Computed values

non-crystalline Ga2O3, Ga atom (bonded to 5 O at 1.89 to 2.02 Å), non-defective cell, melt-quench realization 6 / LAK on r²SCAN geometries (remark: such values missed their lab check; a learned potential made the glass) / C_Q(⁷¹Ga): -17.4 MHz
a-Ga-Zn-O (cation ratio Ga:Zn = 1:1), Ga atom (bonded to 4 O at 1.82 to 1.96 Å), non-defective cell, melt-quench realization 4 / LAK on r²SCAN geometries (remark: such values missed their lab check; a learned potential made the glass) / C_Q(⁷¹Ga): -28.8 MHz